First-principles data

Formula; System; Method; Remark; Electron affinity [eV]
W₂Se₃Te; 2D slab, +2% biaxial strain in its plane; LDA+SOC; doubtful; 4.4
MoS₂; 2D slab; HSE06@PBE; -; 3.9
AlBAs2; sheet; revPBE+D3(BJ); -; 3.3
HfZrO₃Te; 2D slab; HSE06@PBE; doubtful; 3.7
InScSTe₂; 2D slab, -2% biaxial strain in its plane; DFT-HSE06; doubtful; 4.4
In₂GaSe₃; 2D slab; DFT-PBEsol; -; 4.2
MoSSe; 2D slab, +1% biaxial strain in its plane; HSE06@PBE; doubtful; 4.2
Bi2STe2; sheet; DFT-PBE; doubtful; 5.0
Mo₃S₄Se₂; 2D slab; DFT-HSE06; doubtful; 4.3
HfSTe; 2D slab; DFT-r2SCAN; -; 4.6
ZrS₂; 2D slab, on the lattice of ZrSe2; DFT (LDA); -; 5.4
HfSSe; sheet, +1% biaxial strain in its plane; HSE06@PBE; -; 4.6
SnZnSe₂; 2D slab, on the lattice of SnZnS2; PBEsol+D3(BJ); doubtful; 3.9
CaH₂O₂; 2D slab, +1.5% biaxial strain in its plane; DFT-PBE; -; 1.2
ScCl₃; 2D slab; PW91; -; 4.2
SnGeBi4Te8; sheet; DFT-PBE; doubtful; 5.0